DFT results

1. I loss from SiH2I2* to give SiH2I* and I* on the Si-terminated (112) facet of tetragonal-phase WSi2 already carrying 12.9 O adatoms per nm², 1.24 nm² surface supercell: harmonic transition-state theory on RPBE//rev-vdW-DF2 (remark: the surface itself rearranges; it may split as it lands; may include a further rebuilding of the surface; only an estimate, as no saddle converged; the reactant is unbound in this method, so this means little) base-10 logarithm of the forward reaction rate constant in s⁻¹ at 200 °C -5.7, base-10 logarithm of the forward reaction rate constant in s⁻¹ at 300 °C -2.4, base-10 logarithm of the forward reaction rate constant in s⁻¹ at 400 °C -0.1
2. α-cristobalite SiO2(101) with 4.9 single silanols per nm², C atom (in C8H21HfN2O2; bonded to 3 H and N; one of 2 alike) of the adsorbed product of the step O-Hf(NEtMe)3* + glycol → O-Hf(NEtMe)2(OCH2CH2OH)* + HNEtMe (earlier: Hf(NEtMe)4 binds at O-H and loses NEtMe as HNEtMe), coverage 0.61 per nm²: PBEsol ΔSCF on r²SCAN+rVV10 geometries (remark: not checked against measurements; the product may have lower forms) core-level C 1s binding-energy shift relative to C bonded to 3 H and N in gaseous Hf(NEtMe)4, a mean over 4 such atoms 0.13 eV
3. N on O's site near the interface of amorphous SiO2 on amorphous InGaZnO4, 1.1 Å into the amorphous InGaZnO4 from interface 2: TASK (remark: one site in one model; one charge is only metastable; the defect moves or rebonds away from this site; includes a wider rearrangement of the stack; an unsure charge correction; the same calculation in HSE06 missed its lab check) defect level (+4/+3) above E_V of a-InGaZnO4 3.55 eV
4. zinc-blende GaAs [F-43m], Mn on Ga's site, charge 0, spin 2, about C3v symmetry, nucleus: Mn with 4 As at 2.50 to 2.52 Å, part of the defect and with the most spin: PBEsol on HSE06 geometries spin-up minus spin-down electron count in the atom's Voronoi cell 4.182 electrons